[HSE06] BeSi4C4 in R3m, No. 160: complexity factor of the holes in HSE06 = 4.6, hole mass in HSE06, in the lightest direction = 0.24 mₑ, hole mass in HSE06, in the heaviest direction = 3.30 mₑ, least vertical distance from the holes' band to the next, near its edge, in HSE06 = 0.33 eV, assured complexity factor of the holes in HSE06 = 4.6, assured density-of-states mass of the holes in HSE06 = 1.73 mₑ
[r²SCAN] Rh6La4O19 in I23, No. 197 (remark: the magnetic order is undecided): magnetic moment = 0.3 μB/atom
[Boltzmann equation in r2SCAN] Ga3Hg4Mg4Cu3Te14 in C222, No. 21, temperature: 300: mean lattice thermal conductivity at 300 K by the Boltzmann equation in r2SCAN = 1.00 W/(m K), mean width of the phonons, as a share of their frequency, at 300 K by the Boltzmann equation in r2SCAN = 3.36 %, share of the lattice thermal conductivity that is tunnelling between modes at 300 K by the Boltzmann equation in r2SCAN = 15.17 %
[Boltzmann equation in r2SCAN] SnZrMg2O6 in R3, No. 146, temperature: 300: mean lattice thermal conductivity in r2SCAN at 300 K = 9.6 W/(m K), lattice thermal conductivity in its worst direction at 300 K by the Boltzmann equation in r2SCAN = 9.56 W/(m K), ratio of the best direction's lattice thermal conductivity to the worst's at 300 K by the Boltzmann equation in r2SCAN = 1.01, mean width of the phonons, as a share of their frequency, at 300 K by the Boltzmann equation in r2SCAN = 1.62 %, share of the lattice thermal conductivity that is tunnelling between modes at 300 K by the Boltzmann equation in r2SCAN = 3.50 %